Simulation summary

## amorphous form of InGaZnO4, O atom (neighbours Zn at 1.94 Å (which has 5 O), Zn at 1.95 Å (4 O), In at 2.08 Å (4 O); 3.11 Å from the defect) at an O vacancy holding one H (charge 0; as H on metal; the missing O was bonded to 1 In, 1 Ga and 1 Zn; nearest metals Ga at 1.8 Å, In at 2.0 Å, Zn at 2.5 Å, Zn at 2.8 Å and Ga at 3.6 Å)
r2SCAN results
remark: a learned potential made the glass; it may ionize in a larger cell; this form is never the stable one in HSE06
s-orbital spin population in the atom's PAW sphere: 0.007 electrons
p-orbital spin population in the atom's PAW sphere: 0.088 electrons